Computed values

Mo (Im-3m), step along [010] on the (100) surface, unreconstructed, one layer high, from the vicinal (701) surface with terraces 10.9 Å wide, for the Mo atom with 11 neighbours within 3.25 Å | DFT-PBEsol | displacement u⊥ from the bulk lattice site (normal to the vicinal plane, positive outwards): 0.02 Å | average relative bond-length change Δd/d_bulk: -1.1 % | centre of gravity of the occupied d states referenced to the Fermi energy: -2.45 eV
gas-phase ion-pair formation e⁻ + Ru(chd)(CO) → Ru(CO)⁻ + chd⁺ + e⁻, chd: 1,3-cyclohexadiene | r²SCAN-D4//ωB97X-D3(BJ) (remark: not checked against measurements) | minimum energy thermochemically required for the reaction at 0 K: 9.23 eV
gas-phase ion-pair formation e⁻ + AlF3(SMe2) → AlF2(SMe2)⁺ + F⁻ + e⁻ | r²SCAN-D4//ωB97X-D3(BJ) (remark: not checked against measurements) | minimum energy thermochemically required for the reaction at 0 K: 9.81 eV
a-InGaZnO4, In atom (with a share of the trapped electrons; neighbours O at 2.10, 2.12 and 2.15 Å; nearest metal Ga at 3.12 Å; 1.69 Å from the defect) at an O vacancy (charge 0; the missing O was bonded to 3 In and 1 Ga; nearest metals In at 1.7 Å, In at 2.2 Å, Ga at 2.2 Å, In at 2.3 Å and Ga at 3.5 Å) | DFT (r2SCAN) (remark: a learned potential made the glass; it may ionize in a larger cell) | defect-induced increase in the s-electron population of the atom's sphere: 0.13
GaN, pair made of substitutional arsenic on the nitrogen site and a missing nitrogen atom, in its lowest form at each charge | hybrid DFT (HSE06) (remark: not checked against measurements) | minimum principal component of the elastic dipole tensor, charge state -1, Fermi level at the valence band maximum (positive for expansion): 8.6 eV | intermediate principal component of the defect elastic dipole in charge state -1, Fermi energy at the valence-band maximum, positive for a defect that expands the host: 15.5 eV | maximum eigenvalue of the elastic dipole tensor Pij for q = -1 and EF = E_VBM (positive = expansive): 33.6 eV
Sr + Pd system (two neutral atoms in free space), lowest electronic state found, relative to the separate atoms | scalar-relativistic PBE0 (remark: not checked against measurements) | interaction energy ΔE_int at 1.3 Å: 46.04 eV | interaction energy ΔE_int at 1.4 Å: 28.46 eV | interaction energy ΔE_int at 1.5 Å: 17.18 eV | interaction energy ΔE_int at 1.6 Å: 9.946 eV | interaction energy ΔE_int at 1.8 Å: 2.395 eV | interaction energy ΔE_int at 2 Å: -0.599 eV
OH adsorbed on N/Ti-terminated TiN(100), 1.07 nm² cell | rev-vdW-DF2 | work function of the adsorbate-covered surface at 12.1 per nm²: 5.12 eV | mean net charge per adsorbate from Bader analysis, coverage 12.1 per nm²: -0.50 e
reaction SiI* → I* + Si* on Si-terminated TiSi(210) (axes b < c < a) | rev-vdW-DF2 (remark: this method missed its lab check) | forward activation barrier from the adsorbed reactant: 0.15 eV
layered hexagonal (held flat) GaN with Sc on 8.33% of the cation sites, stress-free, one quasi-random Ga44Sc4N48 cell | HSE06 on r²SCAN+rVV10 geometries (remark: not checked against measurements) | valence band top measured from that of the wurtzite phase, using anion alignment: 0.65 eV | CBM relative to wurtzite CBM (aligned at the anions): 0.00 eV
gas-phase dissociative ionization e⁻ + RuMeCl3 → RuMeCl2⁺ + Cl + 2 e⁻ | PBE0-D3(BJ)//ωB97X-D3(BJ) (remark: not checked against measurements; a ground state's spin is unsure) | minimum energy thermochemically required for the reaction at 0 K: 11.60 eV
a-In–Ga–Zn–O with cation ratio In:Ga:Zn = 3:1:2, H atom (neighbours Ga at 1.73 Å (which has 3 O), Zn at 1.79 Å (3 O); nearest O at 2.71 and 2.75 Å) at an O vacancy holding one H (charge -1; as H on metal; the missing O was bonded to 1 In, 1 Ga and 2 Zn; nearest metals Zn at 1.9 Å, Ga at 1.9 Å, Zn at 2.4 Å, In at 3.2 Å and Ga at 3.4 Å) | HSE06 on r²SCAN geometries (remark: such values missed their lab check, which had only other elements; a learned potential made the glass; it may ionize in a larger cell; metals trap two of the electrons, and in HSE06 such forms are almost never as stable as charge +1) | electric quadrupole coupling constant C_Q of the ²H nucleus: 0.046 MHz | EFG tensor asymmetry: 0.59
cobalt (0001) surface with adsorbed SiCl, 0.85 nm² cell | optB88-vdW//rev-vdW-DF2 (remark: not checked against measurements; lies above a mixture of thinner and denser layers in rev-vdW-DF2) | average formation energy per adsorbate at a coverage of 3.5 nm⁻², relative to gas-phase SiH4, HCl and H2: -1.99 eV